elementary step SiH2F* → SiH2* + F* on the Si-terminated (011) surface of MnP-type RhSi (axes b < a < c) by harmonic transition-state theory on RPBE//rev-vdW-DF2 -> decadic logarithm of the forward rate coefficient in s⁻¹ at 200 °C 9.6, decadic logarithm of the forward rate coefficient in s⁻¹ at 300 °C 10.1, decadic logarithm of the forward rate coefficient in s⁻¹ at 400 °C 10.5, log10 of the reverse rate constant in s⁻¹ at 300 °C, per site at unit coverages 7.9
SiBr3Cl(ads) → SiBr3(ads) + Cl(ads) on TiSi(210) (Si termination, b < c < a setting) by harmonic transition-state theory on optB88-vdW//rev-vdW-DF2 (remark: the same calculation in rev-vdW-DF2 missed its lab check on barriers; the path may rise further; only an estimate, as no saddle converged) -> decadic logarithm of the forward rate coefficient in s⁻¹ at 200 °C 10.0, decadic logarithm of the forward rate coefficient in s⁻¹ at 300 °C 10.4, decadic logarithm of the forward rate coefficient in s⁻¹ at 400 °C 10.7, log10 of the reverse rate constant in s⁻¹ at 300 °C, per site at unit coverages -6.9, log10 of the reaction probability per gas-surface collision at 300 °C -0.1
the reaction CH3C(C)CHC(CH3)CH2O* + O* → CH3C(C)CHC(CH3)CHO* + OH* on Ru(0001) by harmonic transition-state theory on optB88-vdW//rev-vdW-DF2 (remark: the same calculation in rev-vdW-DF2 missed its lab check on barriers) -> log10 k_fwd (s⁻¹ per site, unit coverages) at 200 °C -4.3, log10 k_fwd (s⁻¹ per site, unit coverages) at 300 °C -1.2, log10 k_fwd (s⁻¹ per site, unit coverages) at 400 °C 1.0, log10 of the reverse rate constant in s⁻¹ at 300 °C, per site at unit coverages 1.3
the reaction cyclo[C(C)CHCHCHCH]* + O* → cyclo[C(C)CCHCHCH]* + OH* on Ir(211) by harmonic transition-state theory on rev-vdW-DF2 (remark: this method missed its lab check on barriers; the barrier may be too low, as DFT didn't follow the whole path) -> log10 k_fwd (s⁻¹ per site, unit coverages) at 200 °C -2.9, log10 k_fwd (s⁻¹ per site, unit coverages) at 300 °C -0.1, log10 k_fwd (s⁻¹ per site, unit coverages) at 400 °C 1.8, log10 of the reverse rate constant in s⁻¹ at 300 °C, per site at unit coverages 2.1